First-principles data

KAg2PO4 (space group I-42m) was studied in RPA@r2SCAN, where its formation energy equals -1.6 eV/atom. intermetallic VMn (space group Imma) was studied in DFT-LDA, where its formation energy equals -0.2 eV/atom. uranium cobalt carbide (U2CoC2) (space group I4/mmm) was studied in MACE-MPA-0 (machine-learned potential), where its shear modulus (Hill average) equals 25.28 GPa, its Young's modulus (Hill average) equals 71.83 GPa, its elastic constant C11 equals 243.5 GPa, its elastic constant C12 equals 169.0 GPa, its elastic constant C13 equals 91.25 GPa and its elastic constant C33 equals 197.8 GPa. intermetallic Au2InPd7Sn2 (space group Cm) was studied in v2-sregTM, where its calculated band gap equals 0.0 eV. intermetallic VWMoMn (space group P42/mmc) was studied in MACE-MPA-0 (machine-learned potential), where its volume equals 14 Å³/atom. Within hybrid DFT (HSE06), In5GaP2As4 (space group P4mm) (remark: doubtful: it includes the strain energy of another functional's geometry) is found to have a formation energy of 0.0 eV/atom. Within HSE06+D3(BJ), Ti3STe5 (space group P3m1) (+1% biaxial strain in the (0001) plane) is found to have a density of states within about 0.2 eV of the Fermi level of 0.218 states/eV per atom. tantalum niobium nitride (TaNbN) (space group P4/nmm) was studied in optB88-vdW (remark: doubtful: it includes the strain energy of another functional's geometry), where its formation energy equals -1.0 eV/atom. Hf3PtS6Se2 (space group P3m1) was studied in r2SCAN+rVV10, where its density equals 6.638 g/cm³, its mean distance to the nearest neighbour equals 2.524 Å, its lattice constant a equals 3.638 Å, its lattice constant c equals 23.60 Å and its mean distance from the Hf site to its 6 nearest neighbours equals 2.557 Å. Within HSE06+D3(BJ), C2H8IN (space group C2/m) (at 1.5 GPa) (remark: doubtful) is found to have a hole mass (harmonic mean over directions) of 1.500 m_e. rock-salt PbTe (space group Fm-3m) (+2.4% shear strain between [110] and [001]) was studied in PET-OMat-S (machine-learned potential), where its energy relative to the unstrained cell equals 0.617 meV/atom and its shear stress equals 0.230 GPa. Within DFT (PBEsol), cobalt tin bromide (CoSnBr6) (space group R-3) is found to have a shear modulus (Hill average) of 17.58 GPa, a Young's modulus (Hill average) of 43.19 GPa, an elastic constant C11 of 42.20 GPa, an elastic constant C12 of 9.65 GPa, an elastic constant C13 of 20.59 GPa and an elastic constant C33 of 62.82 GPa. Within DFT-LDA, intermetallic Mn2Fe3Al4 (space group P-3m1) (at 8 GPa) is found to have a calculated band gap of 0.0 eV. monoclinic NbTe2 (space group C2/m) (-1% biaxial strain in the (100) plane) was studied in DFT (PBEsol), where its density of states within about 0.2 eV of the Fermi level equals 0.416 states/eV per atom, its energy relative to the unstrained cell equals 1.590 meV/atom and its mean in-plane stress, positive in tension equals -0.834 GPa. lutetium zinc silicide (Lu2ZnSi) (space group P4/mmm) was studied in rVV10+U (remark: doubtful), where its density of states within about 0.2 eV of the Fermi level equals 0.468 states/eV per atom. intermetallic Co2Ir3NiAl6 (space group Pm) was studied in DFT (PBEsol), where its formation energy equals -0.8 eV/atom.